At the optB88-vdW//rev-vdW-DF2 level, CHCCHCHCCH* on W(110) (remark: the same calculation in rev-vdW-DF2 missed its lab check) shows an adsorbate binding energy (negative = attractive) of -8.24 eV and a formation energy referenced to gas-phase CH4 and H2 of 3.00 eV.
At the r²SCAN level, an O atom (bonded to 2 In and 2 Zn; 2.39 Å from the defect) at interstitial H (charge -1; as H on metal; nearest metals Zn at 1.6 Å, In at 2.0 Å, Zn at 2.3 Å, Zn at 2.8 Å and In at 3.3 Å) in a-InZnO (In:Zn = 1:2) (remark: not checked against measurements; a learned potential made the glass; usually not the lowest form at this charge; without the cell's charged background, about 0.2 eV higher per unit of positive charge; with the core hole its sign may differ) shows an initial-state ΔBE(O 1s) vs. the O mean in the defect-free film of -0.56 eV and an initial-state chemical shift of the O 1s XPS binding energy from the same atom's defect-free value of -0.29 eV.
At the ωB97M-V//ωB97X-D3(BJ) level, the gas-phase dissociation Se(NMe2)2 → Se(NMe2) + NMe2 (remark: not checked against measurements) shows a D_0 of 1.78 eV.
At the ωB97X-D3(BJ) level, gaseous SiMe3(acac) (name: (acetylacetonato)trimethylsilane) shows a zero point energy (ZPE) of 6.128 eV.
At the LAK on r2SCAN geometries level, an In atom (bonded to 6 O at 2.09 to 2.41 Å) in amorphous InGaZnO4 of low density (5.24 g/cm³) (defect-free, quenched sample 7) (remark: such values missed their lab check, which had only other elements; a learned potential made the glass) shows a ¹¹⁵In NQCC (C_Q) of -210 MHz.
At the ωB97X-D3(BJ) level, gaseous Hf(OB(OSiH3)2)I3 shows a μ of 4.18 D.
According to LDA, a 4-layer stack of BN in Ab Ca Bc Cb stacking (stacking listed bottom to top, anions in uppercase) (remark: not checked against measurements) has a van der Waals gap between the facing atomic planes of layers 1 and 2 from the bottom of 3.228 Å, a van der Waals gap between the facing atomic planes of layers 2 and 3 from the bottom of 3.228 Å and a van der Waals gap between the facing atomic planes of layers 3 and 4 from the bottom of 3.248 Å.
At the transition-state theory on rev-vdW-DF2//r2SCAN+rVV10 level, the reaction [CH2S]H* + RuO4 → [CH2S]ORuO2(OH)* at a full inhibitor layer of methanethiol (bound by MeSH → CH3S* + ½ H2; 6.1 per nm²) on clean copper (111) surface (cell footprint 1.48 nm², gas pressure set to 10 Pa) (remark: not checked against measurements; the adsorbed precursor is ionized, so this holds only at about one per cell; with estimated vibrations) shows a lg(r_net / s⁻¹) per site, competing pathways excluded, T = 150 °C of -3.2, a lg(r_net / s⁻¹) per site, competing pathways excluded, T = 250 °C of -2.6 and a lg(r_net / s⁻¹) per site, competing pathways excluded, T = 350 °C of -3.1.
According to scalar-relativistic r2SCAN, a two-atom system of uncharged V and Cu in free space (lowest state found, a positive value means Cu is the positive end of the dipole) has a net electric dipole at a pair distance of 0.2 Å of -1.08 D, a net electric dipole at a pair distance of 0.25 Å of -0.70 D, a net electric dipole at a pair distance of 0.3 Å of -1.01 D, a net electric dipole at a pair distance of 0.35 Å of -1.77 D, a net electric dipole at a pair distance of 0.4 Å of -2.85 D and a net electric dipole at a pair distance of 0.45 Å of -3.25 D.
At the PBE0-D3(BJ)/SMD//B3LYP-D4 level, the aqueous cleavage of the Si-O bond of Si(OH)F2-OSi(OH)3 (a cluster model of SiO2) by acid hydrolysis with H3O⁺ (3 further explicit waters, etchant at 1 mol/L, associative path) (remark: this method missed its lab check; the change with temperature is unreliable; probably too high, as the hydronium must stay beside the bond) shows a log10 of the per-bond transition state theory rate in s⁻¹ at 80 °C in 1 M etchant of 0.3 and a log10 of the per-bond transition state theory rate in s⁻¹ at 160 °C in 1 M etchant of 0.6.
At the HSE06-D3(BJ)//r2SCAN+rVV10 level, the reaction acetone → C3H5O* + H* (as an enolate) on amorphous Al2O3 with 7.2 OH/nm² (slab cell with a surface area of 1.11 nm²) (remark: not checked against measurements; one patch of a glass that a learned potential made; other bonds change too; the slab has a lower form) shows a reaction energy from the separated reactants to the adsorbed products, with the surface annealed of -0.66 eV.
According to PBEsol on HSE06 geometries, a Si-for-Hf substitution paired with the H interstitial in baddeleyite-type HfO2 (charge 0, spin 1/2, about C1 symmetry, nucleus: Si with 3 O at 1.64 to 1.67 Å, part of the defect and with the most spin) (remark: this charge is never the stable one) has a ∫(ρ↑ − ρ↓) dV over the atom's Voronoi cell of 0.354 electrons.
According to r2SCAN with spin–orbit coupling, CaPdSn (Pnma) (r2SCAN structure, axes b < a < c) has a mean Fermi velocity vF of 6.05 ×10⁵ m/s.
At the r2SCAN+rVV10 level, Pca2₁ ZrO2 with 6.25% Gd on cation sites, compensated by vacancies on 1.56% of O sites ((111) film, 0% biaxial strain, Zr30Gd2O63 SQS cell, single domain, axis 1 = long axis, axis 3 ∥ P (fluorite reference)) (remark: not checked against measurements) shows a d33,f along the film normal of -1.12 pm/V.
At the a collision-limit estimate on ωB97M(2)//PBE0-D3(BJ) level, the gas-phase reaction Si(SiH3)(OMe)3 → Si(OMe)3 + SiH3 (remark: not checked against measurements) shows a log10 of an upper bound on the high-pressure rate constant in s⁻¹ at 200 °C of -18.8, a log10 of an upper bound on the high-pressure rate constant in s⁻¹ at 300 °C of -12.4 and a log10 of an upper bound on the high-pressure rate constant in s⁻¹ at 400 °C of -7.9.
At the ωB97M-V/SMD//B3LYP-D4 level, the first intermediate in the aqueous cleavage of the Si-N bond of Si(NH2)3-NH2 (a cluster model of silicon nitride) by water (helped by H2PO4⁻) (3 further explicit waters, etchant at 1 mol/L, associative path; at this point: adduct) shows a Si(central)–N(leaving) Wiberg index of 0.38, a central Si atomic charge (IAO) of 1.71 e, an IAO-derived partial atomic charge on the N being displaced of -0.77 e and a Wiberg index of the Si–O bond just formed of 0.54.
At the transition-state theory on r2SCAN+rVV10 level, the reaction SiH3CH3(g) → SiH2CH3* + H* (dissociative adsorption) at the two atoms of one dimer (bare Ge and bare Ge) on 2×1-reconstructed Ge(001), otherwise H-terminated (lateral cell area of 2.56 nm²) (remark: this method missed its lab check on barriers) shows a log10 of the number of barrier crossings per second per free site from the gas at 1 Torr, 300 °C of 0.3, a log10 of the number of barrier crossings per second per free site from the gas at 1 Torr, 400 °C of 0.5, a log10 of the number of barrier crossings per second per free site from the gas at 1 Torr, 500 °C of 0.8, a log10 of the rate coefficient in s⁻¹ for crossing the barrier out of the adsorbed state at 300 °C of 7.1, a log10 of the rate coefficient in s⁻¹ for crossing the barrier out of the adsorbed state at 400 °C of 7.9 and a log10 of the rate coefficient in s⁻¹ for crossing the barrier out of the adsorbed state at 500 °C of 8.5.
According to ωB97M-V/SMD//B3LYP-D4, the third intermediate in the aqueous cleavage of the Ta-O bond of TaO(OH)2-OTaO(OH)2 (a cluster model of Ta2O5) by HF2⁻ with NH4⁺ (3 further explicit waters, etchant at 1 mol/L, its parts already together, a path on which the metal first binds the new group; at this point: with the bond whole and a new group other than water on the metal) has a Ta(central)–O(leaving) Wiberg index of 0.26, a central Ta atomic charge (IAO) of 1.97 e and an IAO-derived partial atomic charge on the O being displaced of -0.85 e.
At the transition-state theory on optB88-vdW//r2SCAN+rVV10 level, the reaction HfCl4 → HfCl3* + Cl* at a full inhibitor layer of benzaldehyde (bound by benzaldehyde → C7H5O* + ½ H2; 2.5 per nm²), less one molecule per cell, on clean ruthenium (0001) surface (cell footprint 1.57 nm², gas pressure set to 10 Pa) (remark: not checked against measurements; an unconfirmed saddle; other bonds change too; the inhibitors move aside, over an unknown barrier; with estimated vibrations) shows a log10 of the back-reaction rate constant in s⁻¹ at 250 °C of 2.5.
At the B2GP-PLYP-D3(BJ)//ωB97X-D3(BJ) level, electron ionization of gaseous MoBr with loss of a neutral bromine atom to leave Mo⁺ + 2e⁻ (remark: not checked against measurements; includes a large, rough spin-orbit shift) shows a 0 K thermochemical threshold energy of 10.29 eV.
At the LC-ωPBE-D3(BJ)/SMD//B3LYP-D4 level, the Si–C bond-breaking reaction of Si(OH)3-CH2Si(OH)3 (a cluster modeling SiC or SiCO) with OH⁻ in water (plus 3 explicit H2O, etchant conc. 1 M, proceeding associatively) (remark: this method missed its lab check) shows a G(reactant complex) − G(separated reactants) at 25 °C of -4.2 kJ/mol, a free energy of TS1 (Si–O formation with H transfer) relative to the isolated reactants at 25 °C of 34.1 kJ/mol, a relative Gibbs energy of the intermediate adduct (25 °C, separated reactants taken as zero) of 20.9 kJ/mol, a relative free energy of TS2 at 25 °C (Si-C cleavage and H transfer, separated reactants taken as zero) of 107.0 kJ/mol and a ΔG of the product complex vs. separated reactants (25 °C) of -88.1 kJ/mol.
According to r²SCAN, an O atom (bonded to 1 In and 2 Ga; 3.75 Å from the defect) at an O vacancy (charge +2; the missing O was bonded to 1 In and 2 Ga; nearest metals Ga at 1.7 Å, Ga at 2.1 Å, In at 2.8 Å, Zn at 3.0 Å and Ga at 3.4 Å) in amorphous 1:4:1 indium-gallium-zinc oxide (remark: such values missed their lab check; a learned potential made the glass) has a ¹⁷O QCC (C_Q) of 5.27 MHz and an electric field gradient asymmetry parameter of 0.61.
According to r2SCAN-D4/SMD//B3LYP-D4 with 12 explicit outer waters, the aqueous equilibrium [Sb(OH)4]⁻ + C2H5NO2 ⇌ [Sb(C2H4NO2)(OH)3]⁻ + H2O (ligand, in any protonation state: glycinate) (remark: not checked against measurements, and ωB97M-V/SMD's mean absolute error on binding constants is 1.8 log units) has a base-10 logarithm of the equilibrium constant at 25 °C of -0.4.
According to r2SCAN-D4//ωB97X-D3(BJ), the gas-phase dissociation InCl2(NMe3) → InCl(NMe3) + Cl (remark: not checked against measurements) has a D_0 of 2.57 eV.